DFT results

Os (P63/mmc, hexagonal), F–vacancy complex, F adjacent to 3 Os
functional: DFT-r2SCAN
remark: not checked against measurements
E_b of interstitial F to the vacancy (no ZPE, E_b > 0 for attraction): 5.31 eV
E_bind(F_i–vacancy) incl. ZPE (attraction positive): 5.35 eV

Al2 Pt1 (Fm-3m, cubic), F at a vacancy trap on the Al sublattice, 2-fold Al-coordinated F, one Pt atom transferred from the Pt to the Al sublattice
functional: PBEsol on rescaled r²SCAN geometries
remark: not checked against measurements; the lowest interstitial has a host atom off its site, which may take a high barrier to reach; in the undisturbed crystal it would dissolve less, bind to vacancies more strongly and perhaps move faster
E_b of interstitial F to the vacancy (no ZPE, E_b > 0 for attraction): 0.44 eV
F–vacancy binding energy (relative to interstitial F, positive for attraction, with r2SCAN ZPE correction): 0.44 eV

Ti2AlC (P63/mmc), F trapped at a vacancy of C, F next to 6 Ti
functional: PBEsol on rescaled r²SCAN geometries
remark: not checked against measurements
E_b of interstitial F to the vacancy (no ZPE, E_b > 0 for attraction): 1.40 eV
F–vacancy binding energy (relative to interstitial F, positive for attraction, with r2SCAN ZPE correction): 1.38 eV

N5 Ta4 (I4/m, tetragonal), F at a vacancy trap on the N sublattice, most stable N vacancy site, F with 4 Ta and 12 N neighbors
functional: DFT-r2SCAN
remark: not checked against measurements; includes the vacancy's move to another kind of site
E_b of interstitial F to the vacancy (no ZPE, E_b > 0 for attraction): 3.09 eV
E_bind(F_i–vacancy) incl. ZPE (attraction positive): 3.12 eV

Hf (P63/mmc), F trapped at a vacancy, F next to 3 Hf
functional: RPBE on rescaled r²SCAN geometries
remark: not checked against measurements
E_b of interstitial F to the vacancy (no ZPE, E_b > 0 for attraction): 0.86 eV
F–vacancy binding energy (relative to interstitial F, positive for attraction, with r2SCAN ZPE correction): 0.86 eV

Si2 W1 (I4/mmm, tetragonal), F at a vacancy trap on the W sublattice, F adjacent to 1 Si
functional: PBEsol on rescaled r²SCAN geometries
remark: not checked against measurements
E_b of interstitial F to the vacancy (no ZPE, E_b > 0 for attraction): 4.47 eV
F–vacancy binding energy (relative to interstitial F, positive for attraction, with r2SCAN ZPE correction): 4.48 eV